Simulation summary

compound; space group; system; functional; remark; surface energy [J/m^2]
HgSbP; P3m1, trigonal; (11-20) surface, 5.8 Å thick film; PBEsol+D3; doubtful: it includes the strain energy of another functional's geometry; 0.9